r²SCAN+rVV10 gives (cyclopentadienyl)tris(dimethylamido)hafnium adsorbed on (-111) facet of monoclinic HfO2 bearing 2.3 terminal and 6.9 bridging chlorine atoms per square nanometer (lateral cell area: 1.31 nm²) (remark: includes the strain of a crowded layer) a Δμ per cell on adsorption (positive for positive end outward) of 0.14 e Å, a ΔZPE for adsorption of 0.03 eV and a harmonic ΔS of adsorption at 250 °C and 1 bar of -212 J/(mol K).